{"formula": "hexagonal ZrInH", "sg": "P-6m2", "xc": "r2SCAN with the coupling to phonons", "r2SCAN Sommerfeld coefficient [mJ/(mol K²)]": 2.86}
{"formula": "orthorhombic KNaPdTe2", "sg": "Cmc2_1", "xc": "r2SCAN, of the electrons alone", "refractive index": 2.763, "Δn": 1.236}